Calculated properties

r2SCAN+rVV10 shifted to the HSE06 gap predicts that C38H30CuN4O4 (P-1, No. 2) has a refractive index at long wavelengths of 1.91, an electronic permittivity of 3.66, a refractive index at 589 nm of 2.01, a birefringence at long wavelengths of 0.464, a birefringence at 589 nm of 0.571 and a Abbe number of 11.

r2SCAN+U+rVV10 shifted to the HSE06 gap gives Mn4Co2MgO12 (C2, No. 5) a refractive index at long wavelengths of 2.35, an electronic permittivity of 5.53, a refractive index at 589 nm of 2.47, a birefringence at long wavelengths of 0.388, a birefringence at 589 nm of 0.445 and a Abbe number of 15.

r2SCAN+rVV10 shifted to the HSE06 gap predicts that NpCl3 (neptunium(III) chloride) (Cmcm, No. 63) has a refractive index at long wavelengths of 1.96, an electronic permittivity of 3.84, a refractive index at 589 nm of 2.00, a birefringence at long wavelengths of 0.118, a birefringence at 589 nm of 0.135 and a Abbe number of 29.

r2SCAN shifted to the HSE06 gap gives BaZnCm2S5 (I4/mcm, No. 140) a refractive index at long wavelengths of 2.58, an electronic permittivity of 6.64, a refractive index at 589 nm of 2.76, a birefringence at long wavelengths of 0.039, a birefringence at 589 nm of 0.069 and an onset of direct absorption at 1 per μm of 2.70 eV.

r2SCAN+rVV10 shifted to the HSE06 gap gives C32H26CoF6N4O6 (P-1, No. 2) a refractive index at long wavelengths of 1.72, an electronic permittivity of 2.97, a refractive index at 589 nm of 1.77, a birefringence at long wavelengths of 0.297, a birefringence at 589 nm of 0.342 and a Abbe number of 22.

r2SCAN shifted to the HSE06 gap predicts that LaIrSe3 (Pnma) has a refractive index at long wavelengths of 3.61, an electronic permittivity of 13.0, a refractive index at 589 nm of 4.09, a birefringence at long wavelengths of 0.468, a birefringence at 589 nm of 0.827 and an onset of direct absorption at 1 per μm of 1.47 eV.

r2SCAN shifted to the HSE06 gap gives LuYO3 (C2) a refractive index at long wavelengths of 1.91, an electronic permittivity of 3.64, a refractive index at 589 nm of 1.93, a birefringence at long wavelengths of 0.002, a birefringence at 589 nm of 0.002 and a Abbe number of 47.

r2SCAN+rVV10 shifted to the HSE06 gap predicts that beta-GaS (P63/mmc) has a refractive index at long wavelengths of 2.48, an electronic permittivity of 6.17, a refractive index at 589 nm of 2.62, a birefringence at long wavelengths of 0.049, a birefringence at 589 nm of 0.024 and an onset of direct absorption at 1 per μm of 2.94 eV. Experiment gives GaS (P63/mmc) a refractive index of 2.715 (at 633 nm) and an electronic permittivity of 5.3 (hexagonal, along c).

r2SCAN+rVV10 shifted to the HSE06 gap gives PoCl3F (C2/m, No. 12) a refractive index at long wavelengths of 2.03, an electronic permittivity of 4.12, a refractive index at 589 nm of 2.11, a birefringence at long wavelengths of 0.305, a birefringence at 589 nm of 0.370 and a Abbe number of 17.

r2SCAN shifted to the HSE06 gap predicts that SnMg4Si (P4/mmm, No. 123) has a refractive index at long wavelengths of 3.78, an electronic permittivity of 14.3, a refractive index at 589 nm of 5.19, a birefringence at long wavelengths of 0.065, a birefringence at 589 nm of 0.200 and an onset of direct absorption at 1 per μm of 1.87 eV.

r2SCAN shifted to the HSE06 gap predicts that Li3Ca2USe6 (C2/m) has a refractive index at long wavelengths of 2.41, an electronic permittivity of 5.82, a refractive index at 589 nm of 2.64, a birefringence at long wavelengths of 0.023, a birefringence at 589 nm of 0.021 and an onset of direct absorption at 1 per μm of 2.62 eV.

r2SCAN shifted to the HSE06 gap gives CsSn2As3O12 (R-3c, No. 167) a refractive index at long wavelengths of 1.72, an electronic permittivity of 2.94, a refractive index at 589 nm of 1.74, a birefringence at long wavelengths of 0.026, a birefringence at 589 nm of 0.028 and a Abbe number of 43.